DFT results

Calculations on Sn_As (site 2 of 2) in Sc₈As₃Se₄ (space group C2/m, No. 12) (substitution level 1/6) with PET-MAD-S 1.6 (machine-learned potential) yield a substitution energy of 2.31 eV.

With r2SCAN+D3(BJ), we obtain for V_S⁰ (site 6 of 6) in TaMoS₃Se (space group P3m1, No. 156) (supercell size: 36 atoms) a mean outward shift of the defect site's first shell of neighbours of 0.208 Å and a largest shift of a host atom of 0.519 Å.

With HSE06 hybrid DFT, we obtain for Sc4GeN3 (space group P63/mmc) a density of states within about 0.4 eV of the Fermi level of 0.142 states/eV per atom, a shear modulus (Hill average) of 120.7 GPa, a Young's modulus (Hill average) of 290.4 GPa, an elastic constant C11 of 331.5 GPa, an elastic constant C12 of 90.38 GPa and an elastic constant C13 of 74.28 GPa.

Calculations on the (101̄0) face of hafnium rhodium germanide HfRhGe (space group P6̄2m, No. 189) (film thickness 11.3 Å) with HSE06 hybrid DFT yield a work function of 3.93 eV.

Calculations on V_Si⁰ in lanthanum copper silicide LaCu₆Si₂ (space group P4/mmm, No. 123) (36-atom host supercell, chemical potentials taken from the elemental phases) with DFT (PBEsol) yield a formation energy of 2.32 eV.

Calculations on the (100) surface of CoNi4Al5 (space group C2/m) (11.7 Å film) with SCAN+rVV10 yield a work function of 4.46 eV.

Calculations on Zn_Sc⁰ in Mg₄ScZn₅ intermetallic (space group P4/mmm, No. 123) (supercell size: 40 atoms) with DFT (PBEsol) yield a density of states within about 0.4 eV of the Fermi level of 0.379 states/eV per atom.

Calculations on La4Pt3Ni (space group Pmm2) with r2SCAN meta-GGA yield a lattice constant a of 3.979 Å, a lattice constant b of 4.497 Å and a lattice constant c of 11.07 Å.

Calculations on the (100) face of lithium strontium ruthenium oxide LiSr₂RuO₆ (space group I4/m, No. 87) (film thickness 8.2 Å) with r2SCAN meta-GGA (remark: doubtful: the cells may differ in a second way, such as a distortion that only some of them made, so their differences needn't come from the stated change) yield a work function of 5.54 eV.

Calculations on the (010) face of radium magnesium sulfide RaMg₂S₃ (space group Immm, No. 71) (film thickness 7.8 Å) with HSE06 hybrid DFT yield an electron affinity of 2.23 eV.

With r2SCAN meta-GGA, we obtain for Nb2WSiGe (space group Pmc21) a density of 9.934 g/cm³, a mean distance to the nearest neighbour of 2.545 Å, a lattice constant a of 3.557 Å, a lattice constant b of 6.656 Å, a lattice constant c of 6.642 Å and a mean distance from Si to its 9 nearest neighbours of 2.602 Å.

With MACE-MPA-0 (machine-learned potential), we obtain for Ba₂CuZn intermetallic (space group R3m, No. 160) a formation energy of -0.13 eV per atom.

Calculations on Ag₂ZnAsS₄ (space group I4̄, No. 82) with r2SCAN-L (remark: doubtful: the cell's symmetry or starting geometry may have kept it from a lower structure) yield a density of states within about 0.4 eV of the Fermi level of 0.308 states/eV per atom.

Calculations on the (010) face of HgZn₄SeTe₄ (space group Cm, No. 8) (film thickness 4.3 Å) with HSE06 hybrid DFT yield an electron affinity of 3.02 eV.

Calculations on the (110) face of Ir₄CuAl₅ intermetallic (space group P4/mmm, No. 123) (film thickness 8.4 Å) with r2SCAN+SOC yield a calculated band gap of 0.00 eV.

With r2SCAN meta-GGA, we obtain for Fe_Ni⁰ (14-fold site) in YFe₄Ni₈ intermetallic (space group C2/m, No. 12) (26-atom host supercell, chemical potentials taken from the elemental phases) a formation energy of -0.12 eV.

Calculations on C substituting for N in Zr3TiN (space group R-3m) (1 in 7) with r2SCAN meta-GGA yield a lattice constant a of 6.372 Å, a lattice constant c of 7.805 Å, a mean distance from the doped site to its 6 nearest neighbours of 2.270 Å and a change in volume per atom of 0.657 %.

Calculations on the barium strontium bismuth fluoride BaSrBiF₂ (space group I4mm, No. 107) with r2SCAN meta-GGA yield a density of states within about 0.2 eV of the Fermi level of 0.161 states/eV per atom.

With r2SCAN+D3(BJ), we obtain for Sn substituting for Bi in BiSb5Te9 (space group P3m1) (1 in 4) a substitution energy of 0.15 eV.

Calculations on the (100) face of PdAuAg₄ intermetallic (space group C2/m, No. 12) (film thickness 8.5 Å) with HSE06 hybrid DFT yield a density of states within about 0.2 eV of the Fermi level of 0.240 states/eV per atom.

With DFT (PBEsol), we obtain for V_La⁰ (site 1 of 3) in La₅YIn₆ intermetallic (space group C2/m, No. 12) (supercell size: 24 atoms) (remark: doubtful: it relaxed to a cell whose proportions differ from the given one's by over 8%) a density of states within about 0.4 eV of the Fermi level of 0.846 states/eV per atom.

Calculations on Mn_Ti (6-fold site) in Ti₂Ni intermetallic (space group Fd3̄m, No. 227) (substitution level 1/16) with r2SCAN meta-GGA yield a density of states within about 0.4 eV of the Fermi level of 1.227 states/eV per atom, a spin polarisation near the Fermi level of 11.75 %, a net spin moment of the cell of 0.510 μB and a largest spin moment on one atom of 3.279 μB.

With HISS, we obtain for the rubidium lithium yttrium chloride RbLi₂YCl₆ (space group R3̄, No. 148) (remark: doubtful) an electron effective mass of 1.90 electron masses.

With SCAN, we obtain for the (100) face of rubidium sodium oxide RbNaO (space group P4/nmm, No. 129) (film thickness 4.0 Å) an ionization energy of 1.99 eV.